DFT results

formula & symmetry & case & functional & remark & result \\
\hline
otherwise H-covered Si(001)-2×1, with one P atom just under the site & - & reaction Ge2H6(g) → GeH3* + GeH3* (dissociative adsorption) at the two atoms of one dimer (bare Si and bare Si), 2.36 nm² cell & RPBE//r2SCAN+rVV10 & not checked against measurements & adsorption energy before reaction (negative if bound) 0.36 eV; reaction energy relative to the separated reactants -0.89 eV \\
SiH2Cl2 adsorbed on Si(100)-(2×1), with one NH2 and one H on each dimer, and every NH2 on the same side of the row & - & coverage 0.85 per nm², intact & r2SCAN+rVV10 & at best metastable, as a reacted form is lower in r2SCAN+rVV10 & net atoms-in-molecules (Bader) charge on the adsorbate -0.07 e; VL shift upon adsorption 0.64 eV \\
3C-SiC & F-43m & Ta on C's site, charge +3, Ta relaxed off the site, like an interstitial beside a vacancy & PBEsol (partly with r2SCAN force constants) + T-matrix & not checked against measurements; the defect's scattering is probably a little low; a weak resonance can come from the cell's size & phonon frequency at the scattering resonance 3.2 THz \\
hydrogenated amorphous silicon carbonitride (SiCN:H) with 39% H (modelled as Si36N22C28H54) & - & reaction Si-N + H2O → Si-OH + H-N of one molecule with one Si-N bond, at one 1.72 Å bond picked as typical, with the attacked Si bonded to 3 N and 1 C, and the leaving N to 1 H and 2 Si at angles of 118° and 128° to the bond, with the molecule beside it, before it reacts & r2SCAN+rVV10 & the glass is a bond-switching model & Si–N distance for the scissile bond (attacked to departing atom) 1.72 Å; Si···O separation of the attacked centre and the guest molecule's O 5.67 Å; distance d(O–H) between the molecule's O and the H being transferred 0.97 Å; N(leaving)–H(transferred) distance 4.90 Å \\
gaseous W(NtBu)2(NEt2)2 & - & - & PBE0-D3(BJ) & - & magnitude of the dipole moment 0.69 D; HOMO level -5.59 eV; calculated HOMO-LUMO energy gap 5.32 eV; ZPE 1394.7 kJ mol⁻¹; standard molar entropy S°_m(298 K) 785 J/(mol K); wavenumber of the strongest IR-active mode in the harmonic approximation 1303 1/cm \\
amorphous gallium zinc oxide with an atomic Ga:Zn ratio of 1:1 & - & O atom (bonded to 2 Ga and 1 Zn at 1.86 to 1.92 Å), non-defective cell, melt-quench realization 2 & LAK on r2SCAN geometries & such values missed their lab check; a learned potential made the glass & nuclear quadrupole coupling constant C_Q of ¹⁷O 4.94 MHz \\
SiH$_2$F* dissociation to SiH$_2$* + F* at the (211) surface of rhodium & - & - & harmonic transition-state theory on RPBE//rev-vdW-DF2 & only an estimate, as no saddle converged & log₁₀(k_−1/s⁻¹), reverse step, per site with θ = 1 for each reacting adsorbate, T = 300 °C 7.2 \\
C2 dissociation (C2* → 2 C*) on the mixed Al/Ni termination of NiAl(110) & - & - & harmonic transition-state theory on rev-vdW-DF2 & this method missed its lab check on barriers; a much lower path may exist & log10(k$_f$/s⁻¹) at 200 °C -7.2; log10(k$_f$/s⁻¹) at 300 °C -3.7; log10(k$_f$/s⁻¹) at 400 °C -1.2; log₁₀(k_−1/s⁻¹), reverse step, per site with θ = 1 for each reacting adsorbate, T = 300 °C -1.1 \\
amorphous In-Ga oxide (In:Ga = 3:1) & - & O atom (bonded to 3 In; 3.21 Å from the defect) at interstitial H (charge -1; as a hydroxyl; nearest metals In at 2.6 Å, In at 2.7 Å, In at 2.8 Å, In at 2.9 Å and In at 3.1 Å) & HSE06 on r2SCAN geometries & such values missed their lab check; a learned potential made the glass; it may ionize in a larger cell; metals trap two of the electrons, and in HSE06 such forms are almost never as stable as charge +1 & nuclear quadrupole coupling constant C_Q of ¹⁷O 5.46 MHz \\
+2 charged peroxide defect (self-trapped holes) in melt-quenched amorphous InGaZnO$_4$ (3 K/ps) & - & Fermi level at the conduction band minimum, against the perfect film & r²SCAN & a learned potential made the glass; not checked against measurements, and a related check on crystals missed & standard deviation over sites at the top of the valence band of the formation energy (charge +2) 0.32 eV \\
aqueous-phase ligand exchange [Ba(H$_2$O)$_9$]²⁺ + C$_6$H$_4$O$_2$²⁻ → [Ba(C$_6$H$_4$O$_2$)(H$_2$O)$_8$] + H$_2$O & - & ligand, in any protonation state: catecholate & LC-ωPBE-D3(BJ)/SMD//B3LYP-D4 with no outer waters & the same calculation in ωB97M-V/SMD missed its lab check; the method's mean absolute error on like measurements is 8.8 log units & common logarithm of the equilibrium binding constant at 25 °C 11.4 \\
hydroxylated α-cristobalite SiO$_2$(101) (single silanols, 4.9 OH/nm²) & - & band of the O-H stretch of hydrogen-bonded OH bonded to Si (one mode per cell) at the reacting site after the step Mo(CO)6 → Mo(CO)5* + CO, simulation cell of 1.6 nm² & r2SCAN+rVV10 & such values missed their lab check in r2SCAN+rVV10; the product may have lower forms; rough for a hydrogen-bonded group & anharmonicity-corrected wavenumber (Morse model) 3513 1/cm \\
reaction Ti(CH3CH(CH3)O)* → Ti* + CH3CH(CH3)O* on Si-terminated C54-TiSi2(111) & - & - & optB88-vdW//rev-vdW-DF2 & the same calculation in rev-vdW-DF2 missed its lab check; no saddle was found on the path & ΔE$_{max}$ of the proposed path vs. adsorbed reactant 1.20 eV \\
adsorbed SiIN(C(CH$_3$)(NCH(CH$_3$)$_2$))(CH(CH$_3$)$_2$) species on NiSi$_2$(111) terminated at its Si layer & - & - & rev-vdW-DF2 & this method missed its lab check & E$_f$ vs. CH$_4$(g), NH$_3$(g), SiH$_4$(g), HI(g) and H$_2$(g) 4.37 eV \\
RuI(CO)$_2$⁺ → Ru(CO)$_2$⁺ + I (gas phase) & - & - & ωB97M-V//ωB97X-D3(BJ) & not checked against measurements & fragmentation energy at 0 K 1.68 eV \\
amorphous multicomponent oxide with In, Ga and Zn cations in a mole ratio of 1:3:2 & - & Ga atom (bonded to 4 O at 1.82 to 1.89 Å) (the lower in coupling of 2 such), non-defective cell, melt-quench realization 2 & HSE06 on r2SCAN geometries & such values missed their lab check; a learned potential made the glass; the sign means little, as η is near 1 & C_Q(⁷¹Ga) 10.2 MHz \\
gaseous dicobalt octacarbonyl (Co2(CO)8) & - & C atom (bonded to O and 2 Co; one of 8 alike), in the isolated-molecule limit & r2SCAN ΔSCF on r2SCAN+rVV10 geometries & - & vacuum-referenced C 1s core-level binding energy calibrated against one experimental peak 293.29 eV; C 1s CLS relative to C coordinated to 4 H in an isolated CH$_4$ molecule 2.45 eV; initial-state term of ΔE$_B$(C 1s) relative to C attached to 4 H in CH$_4$ gas 4.39 eV; electronic relaxation part of the carbon 1s XPS shift, referenced to C attached to 4 H in CH$_4$ vapour -1.94 eV \\
zircon-type HfSiO$_4$ & - & interstitial H atom, at the lowest point of the migration energy curve & GGA-PBEsol & not checked against measurements & lowest principal value of the elastic dipole tensor for q = -1, E$_F$ = E$_{VBM}$ (positive = expansive) -2.2 eV; P$_2$ (principal elastic dipole components ordered P$_1$ ≤ P$_2$ ≤ P$_3$, positive = expansive), q = -1, E$_F$ = E$_{VBM}$ 4.0 eV; largest eigenvalue of the defect force-dipole tensor at charge -1, with the Fermi level at the valence band edge (positive when the defect expands the lattice) 13.0 eV \\
an O vacancy with added F near the interface of amorphous SiO2 on amorphous InGaZnO4 (model 2) & - & 1.8 Å into the amorphous SiO2 from interface 2 & HISS & one site in one model; shallow levels aren't counted & charge state stable throughout the band gap of amorphous InGaZnO$_4$ 1 e \\
LiCu2Si & Fm-3m & - & RPBE + Boltzmann transport with electron-phonon scattering & the same calculation in r2SCAN missed its lab check on Hall coefficients for a constant mean free path & ordinary R$_H$ (295 K, B → 0) 1.35 ×10⁻¹⁰ m³/C; lattice-scattering-limited Hall mobility at 295 K 23 cm²/Vs \\
an extra Ir atom in hydrogenated amorphous silicon carbonitride (SiCN:H) with 39% H & - & charge +1, mean over cells & r²SCAN & not checked against measurements; the glass is a bond-switching model; a lower path may be missing & migration barrier over 10 Å from the lowest-energy site 4.09 eV \\
α-Al$_2$O$_3$ & R$\bar{3}$c, No. 167 & complex formed by a N-on-O substitution and a F-on-O substitution, charge 0, atom: F with 4 Al at 1.87 to 2.26 Å, part of the defect & PBEsol ΔSCF on r2SCAN geometries & such values missed their lab check, which had only other elements & F 1s core-level shift with respect to F_O in the +1 charge state -0.65 eV \\
monoclinic yttrium aluminum nitride (YAl$_3$N$_4$) & Cm, No. 8 & Mg-on-Al substitution, ordered alloy, 2a site coordinated by 4 N at an average distance of 1.95 Å, under the growth conditions most favorable for this defect, Δμ_Mg = -0.85 eV and Δμ_Al = -2.23 eV relative to the elemental phases & r2SCAN with HSE06 band edges & the host itself is unstable; the chemical potentials are unsure; not checked against measurements & defect formation energy of the +1 charge state for E$_F$ at the valence band edge 0.20 eV; defect formation energy of the -1 charge state for E$_F$ at the valence band edge 1.99 eV; E$_{form}$ (E$_F$ at midgap) 0.13 eV \\
AlF/Mo(111) & - & - & optB88-vdW//rev-vdW-DF2 & the same calculation in rev-vdW-DF2 missed its lab check on binding energies & Gibbs adsorption energy within the harmonic approximation at 200 °C and 10 Pa -1.77 eV; Gibbs adsorption energy within the harmonic approximation at 300 °C and 10 Pa -1.53 eV; Gibbs adsorption energy within the harmonic approximation at 400 °C and 10 Pa -1.29 eV \\
amorphous HfO$_2$ film surface with an areal OH density of 6.7/nm² & - & reaction O-H* + HfCp2Cl2 → O-Hf(C5H5)2Cl* + HCl (HfCp2Cl2 = dichlorobis(cyclopentadienyl)hafnium) at a full inhibitor layer of bis(dimethylamino)dimethylsilane (bound by SiMe2(NMe2)2 + H* → SiC4H12N* + C2H7N; 1.7 per nm²), less one molecule per cell,, supercell area of 1.19 nm² & rev-vdW-DF2//r2SCAN+rVV10 & not checked against measurements; from a constrained structure, not a true saddle; one patch of a glass that a learned potential made & E$_{TS}$ relative to the separated reactants 0.34 eV; E$_{TS}$ − E$_{IS}$, with the adsorbed state as initial state (IS) 1.52 eV; shift of the transition-state energy by the inhibitor, inhibited less uninhibited surface, each at its best site 0.69 eV \\
β-Ga$_2$O$_3$ & - & vacancy on O's site, orientation-averaged, oxygen site of coordination number 4, charge state +2, phonon scattering by carriers ignored & PBEsol (partly with r2SCAN force constants) + T-matrix and Boltzmann transport & the same calculation in r2SCAN missed its lab check on dopants that give free carriers; the defect's scattering is probably a little low; a lower structure may have been missed; this charge state may not be the stable one & critical defect density n$_c$ for a 10% loss of lattice thermal conductivity (LTC) at 300 K 4.6e+19 cm⁻³; critical defect density n$_c$ for a 50% loss of lattice thermal conductivity (LTC) at 300 K 7.5e+20 cm⁻³ \\
amorphous multicomponent oxide with In, Ga and Zn cations in a mole ratio of 3:1:1 & - & Ga atom (bonded to 5 O; to 4 O without the defect; 3.63 Å from the defect) at an O vacancy holding one H (charge -1; as H on metal; the missing O was bonded to 2 In and 1 Ga; nearest metals Ga at 1.9 Å, In at 2.2 Å, In at 2.5 Å, In at 3.5 Å and In at 3.7 Å) & HSE06 on r2SCAN geometries & such values missed their lab check; a learned potential made the glass; it may ionize in a larger cell; metals trap two of the electrons, and in HSE06 such forms are almost never as stable as charge +1 & C_Q(⁷¹Ga) -10.7 MHz \\
isolated Mo⁰–Hf⁰ atom pair & - & lowest state found, a positive value means Hf is the positive end of the dipole & scalar-relativistic r2SCAN & - & net electric dipole at a pair distance of 1.4 Å 0.34 D; net electric dipole at a pair distance of 1.5 Å 0.71 D; net electric dipole at a pair distance of 1.6 Å -0.80 D; net electric dipole at a pair distance of 1.8 Å -0.61 D; net electric dipole at a pair distance of 2 Å -0.75 D; net electric dipole at a pair distance of 2.2 Å -0.05 D \\
amorphous Ga-Zn oxide (Ga:Zn = 2:1) & - & O atom (bonded to 2 Ga and 1 Zn; 3.31 Å from the defect) at an O vacancy holding one H (charge -1; as H on metal; the missing O was bonded to 2 Ga and 1 Zn; nearest metals Ga at 1.4 Å, Zn at 1.5 Å, Ga at 2.1 Å, Zn at 3.1 Å and Ga at 3.3 Å) & LAK on r2SCAN geometries & such values missed their lab check; a learned potential made the glass; metals trap two of the electrons, and in HSE06 such forms are almost never as stable as charge +1 & nuclear quadrupole coupling constant C_Q of ¹⁷O 4.07 MHz \\
the reaction Al(CH3)Br* → AlBr* + CH3* on Al-terminated Al3Ta(110) & - & - & harmonic transition-state theory on optB88-vdW//rev-vdW-DF2 & the same calculation in rev-vdW-DF2 missed its lab check on barriers; the saddle has no imaginary mode on a rigid slab & log10(k$_f$/s⁻¹) at 200 °C 5.0; log10(k$_f$/s⁻¹) at 300 °C 6.3; log10(k$_f$/s⁻¹) at 400 °C 7.3 \\
OH⁻ attack on the germanium model cluster GeH$_2$(GeH$_3$)-H in water with cleavage of the Ge–H bond & - & 3 added explicit waters, c(etchant) = 1 mol/L, direct no-adduct path instead of the lowest path located & ωB97M-V/C-PCM//B3LYP-D4 & this method missed its lab check; ωB97M-V's barriers for Ge and SiGe are far above those from measured etch rates & effective activation Gibbs energy at 25 °C (maximum rise above the lowest preceding minimum, reactants included) 133.7 kJ mol⁻¹ \\
B4 ZnO & - & Nb-on-Zn substitution, charge +3, atom: O with 1 Nb at 1.89 Å and 3 Zn at 2.09 to 2.22 Å, 1.9 Å from the defect & r2SCAN ΔSCF & such values missed their lab check & E$_B$(O 1s) − E$_B$(O 1s, perfect crystal) 2.10 eV; initial-state O 1s binding-energy shift with respect to the pristine crystal 2.27 eV; core-hole screening component of the oxygen 1s XPS chemical shift vs. the defect-free crystal -0.17 eV \\